Calculated properties

crystal, system, method, remark, result
clean (0001) facet of Ru, "reaction HfCp(NMe2)3 → C11H22HfN3* + H* (by C-H scission; HfCp(NMe2)3 = (cyclopentadienyl)tris(dimethylamido)hafnium) at a full inhibitor layer of (dimethylamino)trimethylsilane (bound by SiMe3(NMe2) → SiC5H14N* + ½ H2; 1.9 per nm²), less one molecule per cell,, surface cell area 1.57 nm², p = 10 Pa", transition-state theory on optB88-vdW//r²SCAN+rVV10, not checked against measurements; with estimated vibrations, activation energy for reaction out of the adsorbed state from the Arrhenius equation at 250 °C 0.50 eV; log10(k/s⁻¹) from the adsorbed state at 250 °C 8.3; log10 of the back-reaction rate constant in s⁻¹ at 250 °C 5.2; log10 of the fraction of impinging molecules that react at 250 °C 0.0
bare Mo(110), "reaction Hf(NMe2)4 → C8H23HfN4* + H* (by C-H scission; Hf(NMe2)4 = tetrakis(dimethylamido)hafnium) at a full inhibitor layer of trimethoxy(propyl)silane (bound by Si(nPr)(OMe)3 → SiC5H13O2* + CH2O* + ½ H2; 2.0 per nm²), less one molecule per cell,, 1.54 nm² cell, gas at 10 Pa", transition-state theory on r²SCAN+rVV10, not checked against measurements; with estimated vibrations, activation energy for reaction out of the adsorbed state from the Arrhenius equation at 250 °C 0.30 eV; base-10 logarithm of the Arrhenius A factor for reaction from the adsorbed precursor state in s⁻¹ at 250 °C 13.1; log10(k/s⁻¹) from the adsorbed state at 250 °C 10.2; log10 of the back-reaction rate constant in s⁻¹ at 250 °C 2.1; log10 of the fraction of impinging molecules that react at 250 °C -2.9
bare W(110), "reaction MoOF4 → MoF4* + O* at a full inhibitor layer of acetylacetone (enol) (bound by Hacac → C5H7O2* + ½ H2; 2.7 per nm²), less one molecule per cell,, 1.48 nm² cell, gas at 10 Pa", transition-state theory on r²SCAN+rVV10, not checked against measurements; with estimated vibrations, activation energy for reaction out of the adsorbed state from the Arrhenius equation at 400 °C 0.35 eV; base-10 logarithm of the Arrhenius A factor for reaction from the adsorbed precursor state in s⁻¹ at 400 °C 13.2; log10(k/s⁻¹) from the adsorbed state at 400 °C 10.7; log10 of the back-reaction rate constant in s⁻¹ at 400 °C 5.3; log10 of the fraction of impinging molecules that react at 400 °C 0.0
OH-terminated amorphous Al2O3 (7.2 OH nm⁻²), "reaction C4H10O3P* + H2 → BuPO3H2 + H* at a full inhibitor layer of butylphosphonic acid (bound by BuPO3H2 + OH* → PC4H10O3* + H2O; 5.4 per nm²), surface cell area 1.11 nm², p = 10 Pa", transition-state theory on optB88-vdW//r²SCAN+rVV10, r2SCAN+rVV10 missed its lab check on layers' densities and losses; a higher saddle may lie on the way; one patch of a glass that a learned potential made; the reference surface relaxed to a lower form; the slab has a lower form, activation energy for reaction out of the adsorbed state from the Arrhenius equation at 250 °C 1.89 eV; log10(k/s⁻¹) from the adsorbed state at 250 °C -7.7; log10 of the back-reaction rate constant in s⁻¹ at 250 °C 10.9; log10 of the fraction of impinging molecules that react at 250 °C -20.5